First-principles data

Q: What does PBEsol on HSE06 geometries give for As on Ga's site next to Sn on Ga's site in zinc-blende GaAs (F-43m) (charge 0, spin 1/2, about Cs symmetry, nucleus: As with 2 Ga at 2.45 Å and 1 Sn at 2.57 Å, 3.24 Å from the atom with the most spin) (remark: the isotropic part lacks core polarization; in a test radical the isotropic part was over 25% off the all-electron value)?
A: The ⁷⁵As isotropic hfcc is 79.4 MHz and the b(⁷⁵As) (anisotropic hf term, A∥ = a + 2b) is 5.24 MHz.